DFT results

zinc-blende SiGe (F-43m) by GW (G₀W₀@PBEsol) => calculated electronic band gap 0.93 eV [experiment: Si0.5Ge0.5 (alloy, amorphous): optical gap = 1.43 eV (film, hydrogenated a-Si,Ge:H, about 50 at.% Ge, magnetron sputtered, Tauc plot)]
CdRbSb (P4/nmm) by PET-OMAD-S (machine-learned potential) (remark: without LO-TO splitting) => highest optical phonon frequency at Γ 138 cm^-1
alpha-GaLiO<sub>2</sub> by r2SCAN (remark: doubtful) => orientationally averaged effective hole mass (harmonic average) 1.567 m_e
SSeSn (Cc), +1.6% uniaxial strain along [010] by r2SCAN => unit-cell parameter a 8.519 Å, cell length b 8.668 Å, length of lattice vector c 6.507 Å, ρ 4.104 g/cc, average nearest-neighbor distance ⟨d<sub>NN</sub>⟩ 2.457 Å, d<sub>min</sub>(Se–first shell) 2.539 Å
L12 Ag<sub>3</sub>Au (Pm-3m) by r2SCAN (remark: without LO-TO splitting) => highest optical phonon frequency at Γ 160 cm^-1
MgAl2CGe (P3m1), +1.2% uniaxial strain along [0001] by WC => density of electronic states g(E) within roughly 0.2 eV on either side of the Fermi level 0.178 states/eV per atom
BaO<sub>6</sub>PbSn<sub>2</sub> (Amm2), +2% biaxial strain in the (001) plane by PBE => unit-cell parameter a 8.488 Å, cell length b 6.003 Å, length of lattice vector c 5.854 Å, ρ 7.549 g/cc, average nearest-neighbor distance ⟨d<sub>NN</sub>⟩ 2.203 Å, d<sub>min</sub>(Ba–first shell) 2.906 Å
AlGa<sub>2</sub>InO<sub>6</sub> (R3), at 6 GPa by PBEsol => mean atomic volume 9.8 A^3/atom